{"compound": "rhombohedral lead scandium oxide Pb3Sc4O12", "space_group": "R3", "method": "r2SCAN", "ΔH_f [eV atom⁻¹]": -2.43}
{"compound": "Ta2O5", "space_group": "Pnma", "method": "HSE06", "ΔH_f [eV atom⁻¹]": -2.91, "expt.": "Ta2O5 (phase not stated): formation enthalpy = -2100 kJ/mol (298 K)"}
{"compound": "rhombohedral gallium hafnium selenide Ga2HfSe4", "space_group": "R3m", "method": "r2SCAN", "ΔH_f [eV atom⁻¹]": -1.06}
{"compound": "trigonal W2TaTiZrC5", "space_group": "P3m1", "method": "r2SCAN", "ΔH_f [eV atom⁻¹]": -0.53}
{"compound": "tetragonal intermetallic Zr2Co2Ga3Al7", "space_group": "I4mm", "method": "r2SCAN", "ΔH_f [eV atom⁻¹]": -0.46}
{"compound": "orthorhombic Ga2SbAs", "space_group": "Pna2_1", "method": "r²SCAN+rVV10", "ΔH_f [eV atom⁻¹]": -0.30}
{"compound": "Cu2HgGeTeS3", "space_group": "Cm", "method": "r2SCAN", "ΔH_f [eV atom⁻¹]": -0.29}
{"compound": "Mn3In3TiSbO12", "space_group": "R3", "method": "r²SCAN+U", "ΔH_f [eV atom⁻¹]": -2.12}
{"compound": "cubic mercury scandium fluoride HgSc2F6", "space_group": "Fd-3m", "method": "r²SCAN+rVV10", "ΔH_f [eV atom⁻¹]": -3.74}
{"compound": "triclinic (C6H10N2)Br2", "space_group": "P-1", "method": "r²SCAN+rVV10", "ΔH_f [eV atom⁻¹]": -0.25}
{"compound": "rhombohedral barium bismuth oxide Ba3Bi2O8", "space_group": "R-3m", "method": "PBEsol", "ΔH_f [eV atom⁻¹]": -1.79}
{"compound": "monoclinic InMg14LiSeS15", "space_group": "Cm", "method": "HSE06", "ΔH_f [eV atom⁻¹]": -1.50}
{"compound": "hexagonal intermetallic WRh3", "space_group": "P6_3/mmc", "method": "r2SCAN", "ΔH_f [eV atom⁻¹]": -0.28}
{"compound": "monoclinic scandium hafnium niobium carbide Sc2Hf5Nb3C10", "space_group": "C2/m", "method": "r2SCAN", "ΔH_f [eV atom⁻¹]": -0.91}
{"compound": "tetragonal TiSrO3", "method": "r²SCAN+U", "ΔH_f [eV atom⁻¹]": -3.46, "expt.": "TiSrO3 (Pm-3m): formation enthalpy = -1672.4 kJ/mol (298 K)"}
{"compound": "H7Si14C14O3", "space_group": "R-3", "method": "r2SCAN", "ΔH_f [eV atom⁻¹]": -0.56}
{"compound": "cubic Nb2Ga2Cu3NaO12", "space_group": "Pn-3", "method": "r2SCAN", "ΔH_f [eV atom⁻¹]": -1.91}
{"compound": "Ca2DyTaO6", "space_group": "R3", "method": "r2SCAN", "ΔH_f [eV atom⁻¹]": -3.47}
{"compound": "hexagonal barium strontium vanadium oxide Ba2Sr3V3O13", "space_group": "P6_3/m", "method": "r²SCAN+U", "ΔH_f [eV atom⁻¹]": -2.97}
{"compound": "monoclinic indium oxide In2O3", "space_group": "C2/m", "method": "r2SCAN", "ΔH_f [eV atom⁻¹]": -1.76, "expt.": "In2O3 (Ia-3): formation enthalpy = -930.9 kJ/mol (298 K)"}
{"compound": "trigonal aluminum telluride AlTe", "space_group": "P-3m1", "method": "r²SCAN+rVV10", "ΔH_f [eV atom⁻¹]": -0.43}
{"compound": "orthorhombic rubidium niobium selenide RbNbSe2", "space_group": "Pnma", "method": "r²SCAN+rVV10", "ΔH_f [eV atom⁻¹]": -1.17}
{"compound": "monoclinic Sr2Si3O8", "space_group": "P2_1/c", "method": "r2SCAN", "ΔH_f [eV atom⁻¹]": -3.19}
{"compound": "trigonal cobalt germanide Co5Ge", "space_group": "P-3m1", "method": "r2SCAN", "ΔH_f [eV atom⁻¹]": 0.00}
{"compound": "rhombohedral Mg3AsN", "space_group": "R-3c", "method": "r2SCAN", "ΔH_f [eV atom⁻¹]": -0.89}
{"compound": "tetragonal ruthenium zinc silicide Ru4Zn2Si3", "space_group": "I4/mmm", "method": "r2SCAN", "ΔH_f [eV atom⁻¹]": -0.49}
{"compound": "monoclinic scandium zirconium nitride Sc4ZrN4", "space_group": "C2/m", "method": "r2SCAN", "ΔH_f [eV atom⁻¹]": -1.93}
{"compound": "tetragonal Os4ThK2Si2P2", "space_group": "I4/mmm", "method": "r2SCAN", "ΔH_f [eV atom⁻¹]": -0.57}
{"compound": "orthorhombic hafnium tantalum nitride HfTaN3", "space_group": "Ibca", "method": "r2SCAN", "ΔH_f [eV atom⁻¹]": -1.58}
{"compound": "cubic potassium molybdenum oxide K6Mo2O9", "space_group": "Fm-3m", "method": "r2SCAN", "ΔH_f [eV atom⁻¹]": -2.09}
{"compound": "Pt31SnS32", "space_group": "Imm2", "method": "r²SCANh", "ΔH_f [eV atom⁻¹]": -0.60}
{"compound": "monoclinic CdLi4Ge2Te3S4", "space_group": "C2", "method": "r²SCAN+rVV10", "ΔH_f [eV atom⁻¹]": -0.83}